MoRhCu4 in F-43m, No. 216 by r2SCAN → volume 12 Å³ per atom
Ge3S5Te in P3m1 by optB88-vdW (remark: doubtful: it includes the strain energy of another functional's geometry) → formation energy -0.3 eV per atom
C4H9PO4Se in Pc, No. 7 by evGW@r²SCAN → calculated smallest direct gap 7.552 eV
LaAlSe3 in R-3c, No. 167 by MACE-MPA-0+D3(BJ) (machine-learned potential) → volume 23 Å³ per atom
C7H8N4Te in P2_1, No. 4 by r²SCAN+rVV10 → calculated smallest direct gap 1.732 eV
In4PAsSb2 in I-42m, No. 121 by LDA (remark: doubtful: it includes the strain energy of another functional's geometry) → energy relative to the P-4m2 order -6.681 meV/atom
NbTe2 in P-6m2, -1% uniaxial strain along [1-100] by r²SCAN+D3(BJ) → lattice constant a 3.663 Å, lattice constant c 27.20 Å, density 7.271 g/cm³, mean distance to the nearest neighbour 2.787 Å, shortest distance from Te to its first shell of neighbours 2.781 Å, longest distance from Te to its first shell of neighbours 2.802 Å; vs measured: unstrained NbTe2 (monoclinic, distorted octahedral, C2/m): density = 7.37 g/cm³
CoPt2PdGe4 in Pm by PBEsol+DMFT → largest lasting moment of a d shell in the paramagnet 0.178 μB, largest instantaneous moment of a d shell 1.377 μB, mass enhancement of the quasiparticles 1.192
Zr2CoPdSi2 in C2/m, No. 12 by PBEsol → elastic Debye temperature 504.3 K
Sc4BiTe3 in Pmmm, No. 47 by MACE-MPA-0 (machine-learned potential) → formation energy -1.0 eV per atom
UOsB4 in Cmmm by r2SCAN → volume 10 Å³ per atom
Mo2ZrS3Te3 in P3m1, No. 156 by rev-vdW-DF2 (remark: doubtful) → density of states within about 0.2 eV of the Fermi level 0.391 states/eV per atom